Within RPBE//rev-vdW-DF2, Mo(111) with adsorbed AlI2 (remark: the same calculation in rev-vdW-DF2 missed its lab check) is found to have a formation energy referenced to solid Al and gas-phase HI and H2 of -4.47 eV.
CH3CC adsorbed on Ru(0001) with an O precoverage of 9.8 nm⁻² (A = 1.02 nm²) was studied in optB88-vdW//rev-vdW-DF2 (remark: the same calculation in rev-vdW-DF2 missed its lab check on clean surfaces), where its E_f (vs. CH4(g), H2(g)) equals 3.43 eV and its adsorption energy difference from the bare surface (positive if weaker) equals 1.09 eV.
Within DD-PBE0, a +2 charged peroxide defect (self-trapped holes) in amorphous indium gallium zinc oxide (In:Ga:Zn = 2:1:2) (on atoms within a few Å of an O site at the top of the valence band, originally bonded to Zn at 1.97 Å, Zn at 2.01 Å, In at 2.12 Å, In at 2.15 Å, Fermi level at the conduction band minimum, against the perfect film) (remark: a learned potential made the glass; not checked against measurements, and a related check on crystals missed; one site in one model) is found to have a defect formation energy E^f[X^q] for q = +2 of 4.37 eV.
cyclo-CCHCHCHCH_ads at the Rh(111) surface was studied in optB88-vdW//rev-vdW-DF2 (remark: the same calculation in rev-vdW-DF2 missed its lab check), where its E_f (vs. CH4(g), H2(g)) equals 4.90 eV.
F on O's site in amorphous In-Ga-Zn oxide (In:Ga:Zn = 3:1:1) (at an O site originally bonded to Ga at 1.87 Å, In at 2.18 Å, In at 2.25 Å, In at 2.30 Å, Fermi level at the conduction band minimum, against ½F2 and ½O2) was studied in DD-PBE0 (remark: a learned potential made the glass; not checked against measurements; one site in one model), where its defect formation energy E^f[X^q] for q = +1 equals -0.36 eV.
Within RPBE//rev-vdW-DF2, SiBr2I adsorbed on the Si-terminated TaSi2(10-12) surface (remark: the same calculation in rev-vdW-DF2 missed its lab check; some starts fell apart, so it may be short-lived) is found to have a formation energy relative to HBr(g), SiH4(g), HI(g) and H2(g) of -2.22 eV.
Within RPBE//rev-vdW-DF2, surface-bound SiClCH3 on (10-11)-oriented hexagonal MoSi2 with silicon termination (remark: the same calculation in rev-vdW-DF2 missed its lab check) is found to have a formation energy relative to CH4(g), SiH4(g), HCl(g) and H2(g) of -0.70 eV.
AlCl4 adsorbed on Al/Rh-terminated RhAl(110) was studied in r2SCAN+rVV10//rev-vdW-DF2 (remark: the same calculation in rev-vdW-DF2 missed its lab check; some starts fell apart, so it may be short-lived), where its formation energy referenced to solid Al and gas-phase HCl and H2 equals -6.26 eV.
Within RPBE//rev-vdW-DF2, Al(CH3CH(CH2)CH3)(ads) on CoAl(110) terminated by a mixed Al/Co layer (remark: the same calculation in rev-vdW-DF2 missed its lab check) is found to have a formation energy referenced to solid Al and gas-phase CH4 and H2 of 1.93 eV.
interstitial O in amorphous In-Ga oxide (In:Ga = 1:1) (at a site where it rests at charge 0 as a peroxide ion, with O bonded to Ga at 1.95 Å, and O bonded to Ga at 1.92 Å, Ga at 1.96 Å, Fermi level at the conduction band minimum, against ½O2) was studied in r²SCAN (remark: a learned potential made the glass; not checked against measurements, and a related check on crystals missed; a single hole may be bound too weakly; one site in one model), where its defect formation energy E^f[X^q] for q = -1 equals -0.16 eV.
Within HSE06, interstitial O in non-crystalline In2O3 (at a site where it rests at charge 0 as a peroxide ion, with O bonded to In at 2.17 Å, In at 2.46 Å, In at 2.46 Å, and O bonded to In at 2.12 Å, In at 2.22 Å, Fermi level at the conduction band minimum, against ½O2) (remark: a learned potential made the glass; not checked against measurements, and a related check on crystals missed; one site in one model; includes a lasting rearrangement of the glass) is found to have a defect formation energy E^f[X^q] for q = 0 of 0.90 eV and a defect formation energy E^f[X^q] for q = -2 of 0.20 eV.
Within HSE06, fluorine interstitial (F_i) in a-In-Ga-Zn-O with In:Ga:Zn = 1:3:2 (site where it relaxes to a fluoride ion in the -1 charge state, F coordinated to Zn (1.96 Å) and Ga (1.98 Å), Fermi level at the CBM, relative to ½F2) (remark: a learned potential made the glass; not checked against measurements; one site in one model) is found to have a defect formation energy E^f[X^q] for q = -1 of -3.41 eV.
Within HISS, V_O near the interfaces of a Hf0.5Zr0.5O2/SiO2 bilayer on Si(001) (2.2 Å into the amorphous SiO2 from interface 1, the upper (001) face of Si against SiO2, at a site bonded to 2 Si, Fermi level at the VBM of Si, against O2 molecules) (remark: one site in one model; not checked against measurements) is found to have an E^f (q = 0) of 5.90 eV.
surface-bound Ta(CH3CH(CH2)CH3)Br4 on Al3Ta(110) with aluminum termination was studied in RPBE//rev-vdW-DF2 (remark: the same calculation in rev-vdW-DF2 missed its lab check), where its formation energy relative to Ta(s), HBr(g), CH4(g) and H2(g) equals -0.11 eV.
interstitial O in amorphous In-Zn oxide (In:Zn = 5:1) (mean over sites, Fermi level at the conduction band minimum, against ½O2) was studied in HSE06 (relaxed in HSE06) (remark: a learned potential made the glass; not checked against measurements, and a related check on crystals missed), where its defect formation energy E^f[X^q] for q = 0 equals 0.67 eV, its defect formation energy E^f[X^q] for q = -1 equals 0.65 eV and its defect formation energy E^f[X^q] for q = -2 equals -0.26 eV.
W(110) with adsorbed W(CH3)F5 was studied in r2SCAN+rVV10//rev-vdW-DF2 (remark: the same calculation in rev-vdW-DF2 missed its lab check; some starts fell apart, so it may be short-lived), where its formation energy relative to W(s), CH4(g), HF(g) and H2(g) equals -4.06 eV.